## Li2AgF6 (space group P42/mnm)
r²SCAN results
m_e*[001]: 20 m0

## Cs3Mg2PaS6 (space group C2/m)
r²SCAN+rVV10 results
electron m* at 10° relative to [101]: 44 m0

## Rb2SnO2S (space group Cmcm)
r²SCAN results
m_e*[001]: 0.32 m0
effective electron mass in the b direction: 0.41 m0
electron effective mass along the a axis: 0.49 m0

## Ba2CuF6 (space group I4/mmm, #139)
r²SCAN results
m_n* parallel to the (001) plane: 3.8 m0

## ClMn3Na2O14P4Rb (space group C2/c, #15)
r²SCAN+U results
electron m* at 6° relative to the a axis: 0.48 m0
effective electron mass in the b direction: 0.49 m0
electron mass 6° off the ab-plane normal: 0.50 m0

## F6GePb (space group R-3, #148)
r²SCAN results
m_n* parallel to the (001) plane: 0.74 m0
m_e*[001]: 0.86 m0

## C16H13N3 (space group P-1)
r²SCAN+rVV10 results
effective mass of conduction electrons along a direction inclined 23° to the reciprocal lattice vector a*: 10 m0
electron mass 12° off the ab-plane normal: 14 m0
electron effective mass at 13° from the b axis: 29 m0

## SrYCuTe3 (space group Pnma)
r²SCAN+rVV10 results
effective electron mass in the b direction: 0.29 m0
m_e*[001]: 0.90 m0
electron effective mass along the a axis: 0.97 m0